Computed values

Mg3Si2O5(OH)4 (P31m, trigonal) by r2SCAN+U, scaled to measurement → E_em(Mn²⁺) from r²SCAN+U 1.60 eV
HgZn2GaAsSe3 (Pmm2, orthorhombic) by r2SCAN+rVV10 → average volume per atom 24 Å³ per atom
Be4PoTe3 (Pmn2_1, orthorhombic) by r2SCAN+rVV10 → enthalpy of formation -0.4 eV/atom
CaTa2O6 (Pmc2_1, orthorhombic) by DFT-r2SCAN → net magnetic moment μ 0.0 μB/atom
zinc-blende ZnSe (F-43m) by r2SCAN+rVV10 → net magnetic moment μ 0.0 μB/atom
K3TlNbO3F3 (Aem2, orthorhombic) by DFT-r2SCAN → high-frequency dielectric constant ε_∞ (r2SCAN) 3.26
SrCaMg4N4 (P2_1/m, monoclinic) by DFT-HSE06 → calculated E_gap 3.1 eV
CuInTa2S4 (P3m1) by r2SCAN+rVV10 → average volume per atom 18 Å³ per atom
Li3Sb(OH)6Cl2 (C2, monoclinic) by r2SCAN+rVV10 → net magnetic moment μ 0.0 μB/atom
ThSiSeS3 (C2) by DFT-r2SCAN → shear modulus G 26 GPa, modulus of elasticity in tension 66 GPa
RbSc10O3 (R3m, rhombohedral) by DFT-r2SCAN (remark: the magnetic order is undecided) → net magnetic moment μ 0.2 μB/atom
TiWCo6 (P4/mmm, tetragonal) by DFT-r2SCAN → enthalpy of formation 0.0 eV/atom
ScCuGe (P-62m), (10-11) surface by DFT-r2SCAN → surface energy per unit area 1.7 J/m²
4H-InAs by the study of doping limits (r2SCAN+rVV10, against HSE06's band edges) → p-type doping limit above the VBM -0.59 eV, n-type doping limit below the conduction band minimum -1.19 eV
Hf2N (I4_1/amd, tetragonal) by DFT-r2SCAN → K_0 191 GPa
Cu3PSe3S (Cm, monoclinic) by HSEsol → calculated smallest valence-to-conduction band separation at the same k-point 1.51 eV, calculated E_g^SOC 1.37 eV, calculated density 5.31 g/cm^3, energy relative to competing phases 15 meV per atom
Ge2Si (105) surface (Imma, orthorhombic) by DFT-r2SCAN → surface energy per unit area 1.3 J/m²
InHf2ZrS6 (R-3, rhombohedral) by r2SCAN+rVV10 → average volume per atom 26 Å³ per atom
Ta5B6 (131) surface (Cmmm, orthorhombic) by DFT-r2SCAN → surface energy per unit area 3.0 J/m²
BaLa2Ni6B6C3 (112) surface (I4/mmm, tetragonal), NM calculation by DFT-r2SCAN → surface energy per unit area 1.1 J/m²
CuMgZn8S9Cl (Pmc21) by r2SCAN+rVV10 → calculated smallest valence-to-conduction band separation at the same k-point 1.51 eV
Y-124 (Ba2YCu4O8), (151)-oriented surface by DFT-r2SCAN → surface energy per unit area 1.0 J/m²
Na3LiMo6Se8 (P-1) by DFT-r2SCAN → shear modulus G 30 GPa, modulus of elasticity in tension 74 GPa
AgSbTeO6 (P312, trigonal) by DFT-r2SCAN → K_0 84 GPa